{"compound": "vacancy on an O site in a stack of m-HfO2(010) with TiN(001) electrodes on both sides", "system": "in monoclinic HfO2, 7.2 Å from the outermost electrode layer at interface 2, site with 3 Hf nearest neighbours, areal density 9.4×10¹³ cm⁻²", "method": "LAK", "remark": "one site in one model", "defect charge state q at the Fermi level of the electrode [e]": 0.00, "electron transfer to the electrode from the defect (QTAIM/Bader), number of electrons": 0.00}
{"compound": "an O vacancy in a stack of orthorhombic Hf0.5Zr0.5O2 between W(001) electrodes", "system": "9.0 Å from the electrode's outer plane at interface 2, in the orthorhombic Hf0.5Zr0.5O2, at a site bonded to 1 Hf + 2 Zr, 7.5×10¹³ per cm²", "method": "DFT-HSE06", "remark": "one site in one model; another charge is nearly as low", "defect charge state q at the Fermi level of the electrode [e]": 1, "electron transfer to the electrode from the defect (QTAIM/Bader), number of electrons": 0.24, "shortest cross-vacancy distance d_Hf–Zr [angstrom]": 3.64}
{"compound": "La_Hf in a stack of (001)-oriented m-HfO2 between (001)-oriented TaC electrodes", "system": "in monoclinic HfO2, 8.4 Å from the outermost electrode layer at interface 1, site with 7 O nearest neighbours, areal density 7.5×10¹³ cm⁻²", "method": "LAK", "remark": "one site in one model", "defect charge state q at the Fermi level of the electrode [e]": -1, "electron transfer to the electrode from the defect (QTAIM/Bader), number of electrons": -0.37, "charge state of the La atom by Bader charge partitioning [e]": 2.17}
{"compound": "O-site vacancy in a stack of orthorhombic Hf0.5Zr0.5O2 between two TiN(111) contacts with O added at an areal density of 5.6 nm⁻²", "system": "in orthorhombic Hf0.5Zr0.5O2, 8.8 Å from the outermost electrode plane at interface 2, site coordinated by 1 Hf and 2 Zr, 6.3×10¹³ cm⁻²", "method": "LAK", "remark": "one site in one model; the oxide holds a little charge at the Fermi level", "defect charge state q at the Fermi level of the electrode [e]": 0.00}